hexagonal B<sub>2</sub>Hf, uniaxial [0001] strain of -0.8% / PET-OMAD-S (machine-learned potential) / E<sub>strained</sub> − E<sub>unstrained</sub>: 0.647 meV atom⁻¹ / uniaxial tensile stress (negative in compression): -2.592 GPa
zincblende GeSi [F-43m], (001) in-plane biaxial strain of +0.5% / GFN1-xTB (tight binding) / E<sub>strained</sub> − E<sub>unstrained</sub>: 0.424 meV atom⁻¹ / mean in-plane stress σ<sub>∥</sub> (positive = tensile): 0.572 GPa
zincblende AlP, (001) in-plane biaxial strain of +2% / r²SCAN / E<sub>strained</sub> − E<sub>unstrained</sub>: 6.857 meV atom⁻¹ / mean in-plane stress σ<sub>∥</sub> (positive = tensile): 2.631 GPa
cubic potassium tantalum oxide (KTaO<sub>3</sub>) [Pm-3m], (001) in-plane biaxial strain of -1.2% / PBEsol / E<sub>strained</sub> − E<sub>unstrained</sub>: 6.258 meV atom⁻¹ / mean in-plane stress σ<sub>∥</sub> (positive = tensile): -6.508 GPa
zincblende AlAs, uniaxial [111] strain of +1.5% / PET-MAD-S 1.6 (machine-learned potential) / E<sub>strained</sub> − E<sub>unstrained</sub>: 2.009 meV atom⁻¹ / uniaxial tensile stress (negative in compression): 1.863 GPa
rhombohedral sodium yttrium selenide (NaYSe<sub>2</sub>) [R-3m], (0001) in-plane biaxial strain of -1.6% / PET-OMAD-S (machine-learned potential) / E<sub>strained</sub> − E<sub>unstrained</sub>: 3.825 meV atom⁻¹ / mean in-plane stress σ<sub>∥</sub> (positive = tensile): -1.542 GPa
zincblende SeZn [F-43m], uniaxial strain ∥ [001]: +2%, transverse dimensions constant / PET-OMat-S (machine-learned potential) / E<sub>strained</sub> − E<sub>unstrained</sub>: 2.335 meV atom⁻¹ / uniaxial tensile stress (negative in compression): 1.563 GPa
α-GeTe [R3m], +1.2% biaxial strain in the (0001) plane / PET-OMAD-S (machine-learned potential) / E<sub>strained</sub> − E<sub>unstrained</sub>: 1.705 meV atom⁻¹ / mean in-plane stress σ<sub>∥</sub> (positive = tensile): 0.858 GPa
cubic Li<sub>2</sub>S, (110) in-plane biaxial strain of -1.5% / PET-MAD-S 1.6 (machine-learned potential) / E<sub>strained</sub> − E<sub>unstrained</sub>: 2.175 meV atom⁻¹ / mean in-plane stress σ<sub>∥</sub> (positive = tensile): -1.562 GPa
AlB2-type B<sub>2</sub>Zr, (11-20) in-plane biaxial strain of -0.8% / PET-OMat-S (machine-learned potential) / E<sub>strained</sub> − E<sub>unstrained</sub>: 2.373 meV atom⁻¹ / mean in-plane stress σ<sub>∥</sub> (positive = tensile): -4.730 GPa
trigonal Al<sub>2</sub>As<sub>2</sub>InP [P3m1], uniaxial strain ∥ [1-100]: -2.25%, transverse dimensions constant / PET-OMat-S (machine-learned potential) / E<sub>strained</sub> − E<sub>unstrained</sub>: 4.416 meV atom⁻¹ / uniaxial tensile stress (negative in compression): -2.634 GPa
rhombohedral indium aluminum oxide (InAlO<sub>3</sub>) [R3m], (0001) in-plane biaxial strain of -1.5% / PBEsol / E<sub>strained</sub> − E<sub>unstrained</sub>: 6.046 meV atom⁻¹ / mean in-plane stress σ<sub>∥</sub> (positive = tensile): -5.727 GPa
tetragonal magnesium zinc oxide (Mg<sub>3</sub>ZnO<sub>4</sub>) [P4/mmm], (001) in-plane biaxial strain of -2.4% / rigid-ion Morse (force field) / E<sub>strained</sub> − E<sub>unstrained</sub>: 12.45 meV atom⁻¹ / mean in-plane stress σ<sub>∥</sub> (positive = tensile): -9.415 GPa
cubic potassium telluride (K<sub>2</sub>Te) [Fm-3m], uniaxial [001] strain of +2% / PBEsol / E<sub>strained</sub> − E<sub>unstrained</sub>: 0.769 meV atom⁻¹ / uniaxial tensile stress (negative in compression): 0.383 GPa
3R-AgInO<sub>2</sub>, (0001) in-plane biaxial strain of +1% / CHGNet 0.3.0 (machine-learned potential) / E<sub>strained</sub> − E<sub>unstrained</sub>: 1.529 meV atom⁻¹ / mean in-plane stress σ<sub>∥</sub> (positive = tensile): 1.625 GPa
β-LiAl [Fd-3m], +3% uniaxial strain along [111] / r²SCAN / E<sub>strained</sub> − E<sub>unstrained</sub>: 5.165 meV atom⁻¹ / uniaxial tensile stress (negative in compression): 3.430 GPa